a-Si$_{30.9}$Al$_{10.9}$O$_{18.6}$N$_{39.6}$; r²SCAN with HSE06's shift (remark: a learned potential made the glass); calculated optical band gap E$_{g}$ from the Tauc plot: 5.052 eV; refractive index at 633 nm: 1.892
a-(ZrO₂)₀.₈₁(Ta₂O₅)₀.₁₃₁(Al₂O₃)₀.₀₆; r²SCAN with HSE06's shift (remark: a learned potential made the glass); calculated optical band gap E$_{g}$ from the Tauc plot: 4.876 eV; refractive index at 633 nm: 2.162
amorphous gallium-germanium-antimony-tellurium (28 at.% Ga, 14 at.% Ge, 15 at.% Sb and 43 at.% Te); r²SCAN with HSE06's shift (remark: a learned potential made the glass; this method failed a lab check: Tauc gap, between like materials); calculated optical band gap E$_{g}$ from the Tauc plot: 0.641 eV
amorphous silicon-antimony-tellurium-sulfur (16 at.% Si, 12 at.% Sb, 49 at.% Te and 23 at.% S); r²SCAN with HSE06's shift (remark: a learned potential made the glass; this method failed a lab check: Tauc gap, between like materials); calculated optical band gap E$_{g}$ from the Tauc plot: 1.035 eV
a-Hf$_{22.9}$La$_{11.9}$Si$_{4.7}$O$_{35.1}$N$_{25.4}$; r²SCAN with HSE06's shift (remark: a learned potential made the glass); calculated optical band gap E$_{g}$ from the Tauc plot: 3.531 eV; refractive index at 633 nm: 2.294
amorphous Ag24As24Se52; r²SCAN with HSE06's shift (remark: a learned potential made the glass; this method failed a lab check: Tauc gap, between like materials); calculated optical band gap E$_{g}$ from the Tauc plot: 0.931 eV
amorphous germanium-antimony-tellurium (15 at.% Ge, 17 at.% Sb and 68 at.% Te); r²SCAN with HSE06's shift (remark: a learned potential made the glass; this method failed a lab check: Tauc gap, between like materials); calculated optical band gap E$_{g}$ from the Tauc plot: 0.631 eV
a-Hf$_{28.2}$Al$_{6.2}$O$_{65.6}$; r²SCAN with HSE06's shift (remark: a learned potential made the glass); calculated optical band gap E$_{g}$ from the Tauc plot: 5.502 eV; refractive index at 633 nm: 2.043
a-Zr$_{22.1}$Hf$_{7.5}$Al$_{4.4}$O$_{65.9}$; r²SCAN with HSE06's shift (remark: a learned potential made the glass); calculated optical band gap E$_{g}$ from the Tauc plot: 5.213 eV; refractive index at 633 nm: 2.128
amorphous germanium-antimony-selenium (23 at.% Ge, 22 at.% Sb and 55 at.% Se); r²SCAN with HSE06's shift (remark: a learned potential made the glass; this method failed a lab check: Tauc gap, between like materials); calculated optical band gap E$_{g}$ from the Tauc plot: 1.087 eV
a-Ge$_{24.5}$Nb$_{5.9}$Bi$_{2.3}$O$_{67.3}$; r²SCAN with HSE06's shift (remark: a learned potential made the glass); calculated optical band gap E$_{g}$ from the Tauc plot: 4.584 eV; refractive index at 633 nm: 1.791
a-Ta$_{20.8}$Nb$_{6.1}$La$_{2.3}$O$_{70.8}$; r²SCAN with HSE06's shift (remark: a learned potential made the glass); calculated optical band gap E$_{g}$ from the Tauc plot: 4.500 eV; refractive index at 633 nm: 2.131
amorphous Si84Ca16 oxynitride with 67% N; r²SCAN with HSE06's shift (remark: a learned potential made the glass); calculated optical band gap E$_{g}$ from the Tauc plot: 4.765 eV; refractive index at 633 nm: 1.866
a-Hf$_{26.4}$La$_{4.9}$Al$_{3.5}$O$_{65.3}$; r²SCAN with HSE06's shift (remark: a learned potential made the glass); calculated optical band gap E$_{g}$ from the Tauc plot: 5.539 eV; refractive index at 633 nm: 2.047
a-Ta$_{14.5}$Al$_{11.8}$Hf$_{6.6}$O$_{67.1}$; r²SCAN with HSE06's shift (remark: a learned potential made the glass); calculated optical band gap E$_{g}$ from the Tauc plot: 4.842 eV; refractive index at 633 nm: 1.959
amorphous Zr81Al13La6 oxide; r²SCAN with HSE06's shift (remark: a learned potential made the glass); calculated optical band gap E$_{g}$ from the Tauc plot: 5.206 eV; refractive index at 633 nm: 2.146
amorphous germanium-antimony-tellurium (7 at.% Ge, 38 at.% Sb and 55 at.% Te); r²SCAN with HSE06's shift (remark: a learned potential made the glass; this method failed a lab check: Tauc gap, between like materials); calculated optical band gap E$_{g}$ from the Tauc plot: 0.617 eV
a-Al$_{18.8}$B$_{12.4}$Y$_{8.8}$O$_{60}$; r²SCAN with HSE06's shift (remark: a learned potential made the glass); calculated optical band gap E$_{g}$ from the Tauc plot: 6.211 eV; refractive index at 633 nm: 1.689
a-Ta$_{20.1}$Hf$_{6.9}$Zr$_{3}$O$_{70}$; r²SCAN with HSE06's shift (remark: a learned potential made the glass); calculated optical band gap E$_{g}$ from the Tauc plot: 4.702 eV; refractive index at 633 nm: 2.121
a-Si$_{34}$Al$_{3}$O$_{44.1}$N$_{18.9}$; r²SCAN with HSE06's shift (remark: a learned potential made the glass); calculated optical band gap E$_{g}$ from the Tauc plot: 5.659 eV; refractive index at 633 nm: 1.652
a-Zr$_{18.1}$Ta$_{13.1}$O$_{68.8}$; r²SCAN with HSE06's shift (remark: a learned potential made the glass); calculated optical band gap E$_{g}$ from the Tauc plot: 4.829 eV; refractive index at 633 nm: 2.174
amorphous germanium-tellurium-selenium (28 at.% Ge, 66 at.% Te and 6 at.% Se); r²SCAN with HSE06's shift (remark: a learned potential made the glass; this method failed a lab check: Tauc gap, between like materials); calculated optical band gap E$_{g}$ from the Tauc plot: 0.524 eV
a-(Al₂O₃)₀.₆₂₆(SrO)₀.₂₆₁(B₂O₃)₀.₁₁₃; r²SCAN with HSE06's shift (remark: a learned potential made the glass); calculated optical band gap E$_{g}$ from the Tauc plot: 5.656 eV; refractive index at 633 nm: 1.646
a-Al$_{21.6}$Si$_{14.9}$Y$_{2.7}$O$_{49.8}$N$_{10.9}$; r²SCAN with HSE06's shift (remark: a learned potential made the glass); calculated optical band gap E$_{g}$ from the Tauc plot: 5.267 eV; refractive index at 633 nm: 1.710